DFT results

Formula  Case  Theory  Carbon-13 contact hyperfine coupling [MHz]  Anisotropic ¹³C HFC A$_{aniso}$ (A∥ = A$_{iso}$ + 2A_aniso) [MHz]  ∫(ρ↑ − ρ↓) dV over the atom's Voronoi cell [electrons]  l = 0 projected spin population in the atom's PAW sphere [electrons]  Site-projected net spin of p character (PAW sphere) [electrons]
4H-SiC  complex formed by P at the Si position and a C interstitial, 4H polytype, charge +1, spin 1, on the hexagonal site of Si, about Cs symmetry, nucleus: C with 1 C at 1.36 Å, 1 P at 1.70 Å and 1 Si at 1.82 Å, part of the defect, 1.36 Å from the atom with the most spin  HSE06  20.7  24.4  0.609  0.016  0.301